| Formula | Symmetry | Method | Formation energy from exact exchange plus RPA correlation (EXX+RPA) [eV per atom] | E_coh (RPA) [eV per atom] |
|---|---|---|---|---|
| orthorhombic BaYPd₂ | Pmmn, no. 59 | the RPA on formation and cohesion (on PBEsol's orbitals) | -0.70 | 3.91 |